DFT results

orthorhombic Gd2ZrO5 (space group Cmcm, #63)
functional: HSE06
Λ at κ_cum/κ_L = 0.5 (HSE06 phonon BTE, 300 K): 67.9 nm
four-phonon scattering fraction for heat-carrying phonons at room temperature (BTE, HSE06): 4.7 %

monoclinic ScMo2O6 (space group P21, #4)
functional: HSE06
Λ at κ_cum/κ_L = 0.5 (HSE06 phonon BTE, 300 K): 54.5 nm
four-phonon scattering fraction for heat-carrying phonons at room temperature (BTE, HSE06): 4.1 %

rhombohedral CaLa2CoO6 (space group R-3, #148)
functional: HSE06
Λ at κ_cum/κ_L = 0.5 (HSE06 phonon BTE, 300 K): 5.2 nm
four-phonon scattering fraction for heat-carrying phonons at room temperature (BTE, HSE06): 12.8 %

aragonite-type europium(II) carbonate
functional: HSE06
Λ at κ_cum/κ_L = 0.5 (HSE06 phonon BTE, 300 K): 14.3 nm
four-phonon scattering fraction for heat-carrying phonons at room temperature (BTE, HSE06): 12.8 %

rhombohedral Nb3N2 (space group R-3c, #167)
functional: HSE06
Λ at κ_cum/κ_L = 0.5 (HSE06 phonon BTE, 300 K): 114.9 nm
four-phonon scattering fraction for heat-carrying phonons at room temperature (BTE, HSE06): 10.4 %
HSE06 isotope effect P = κ_pure/κ_nat − 1 on the lattice thermal conductivity at room temperature: 0.1 %

trigonal NiAs2O6 (space group P-31m, #162)
functional: HSE06
Λ at κ_cum/κ_L = 0.5 (HSE06 phonon BTE, 300 K): 50.0 nm
four-phonon scattering fraction for heat-carrying phonons at room temperature (BTE, HSE06): 5.0 %

tetragonal Ca2LaSnN (space group P4/mmm, #123)
functional: HSE06
Λ at κ_cum/κ_L = 0.5 (HSE06 phonon BTE, 300 K): 7.4 nm
four-phonon scattering fraction for heat-carrying phonons at room temperature (BTE, HSE06): 28.3 %
HSE06 lattice thermal conductivity for 50 nm grains normalized to the bulk value at room temperature: 79 %

rock-salt nickel oxide
functional: HSE06
Λ at κ_cum/κ_L = 0.5 (HSE06 phonon BTE, 300 K): 165.3 nm
four-phonon contribution to the total scattering rate of heat-carrying phonons at room temperature (HSE06): 10 %